Task: estimate the GGA-PBE result for RuNiCu (space group Fmm2).
Answer: formation energy per atom 0.29 eV per atom

Q: What does GGA-PBEsol give for trigonal lanthanum lutetium oxide (LaLuO$_3$) (space group P3m1, no. 156) (+0.75% uniaxial strain along [11-20])?
A: The unit-cell parameter a is 3.717 Å, the unit-cell parameter c is 5.854 Å, the crystal density is 8.518 g cm⁻³, the mean NN distance is 2.252 Å, the shortest La–neighbor distance in the first coordination shell is 2.319 Å and the maximum distance from La to its first-shell neighbors is 2.622 Å.

Q: What does r2SCAN+D3(BJ) give for trigonal molybdenum sulfoselenide (MoSeS) (space group P$\bar{3}$m1, no. 164)?
A: The effective mass of electrons is 0.59 m₀.

Task: estimate the r²SCAN result for a sheet of HfNbSe4 (on the lattice of HfVSe4).
Answer: vacuum work function 5.09 eV

Q: What does PET-MAD-S 1.6 (machine-learned potential) give for CuAu-ordered GaInSb$_2$?
A: The V/N is 31.9 Å3/atom.

Q: What does PBE+SOC give for fcc gold?
A: The DOS near E$_F$ (about ±0.2 eV) is 0.298 states/eV per atom and the average Fermi velocity is 12.93 10⁵ m/s.

Q: What does MACE-MPA-0 (machine-learned potential) give for PdFe2CoNi8 (space group P4/mmm)?
A: The formation energy per atom is -0.03 eV per atom.

Q: What does GGA-PBE give for CuMgO6Zn4 (space group P3m1, no. 156) (+3% biaxial strain in the (0001) plane, other dimensions held) (remark: doubtful: the average over energy may be far from the value at the Fermi level itself, and can even change the other way)?
A: The DOS near E$_F$ (about ±0.4 eV) is 0.253 states/eV per atom.

Task: estimate the LDA result for Mn2GaB2 (space group Cmmm).
Answer: DOS near E$_F$ (about ±0.2 eV) 0.748 states/eV per atom and maximum spin magnetic moment on a single atom 0.000 μ_B

Q: What does PET-MAD-S 1.6 (machine-learned potential) give for orthorhombic SiSn (space group Pmma, no. 51) (-3.6% biaxial strain in the (100) plane, other dimensions held)?
A: The lowest q = 0 optical phonon frequency ν$_{opt}$ (minus sign if imaginary) is 65.77 cm⁻¹.

Task: estimate the LDA result for tetragonal MgTe$_2$Zn (space group P$\bar{4}$m2, no. 115).
Answer: lowest q = 0 optical phonon frequency ν$_{opt}$ (minus sign if imaginary) 48.66 cm⁻¹

Q: What does MACE-MPA-0 (machine-learned potential) give for In2GeSiO7 (space group C2/m) (C2/m order with 100% unlike pairs)?
A: The bulk modulus B is 127 GPa.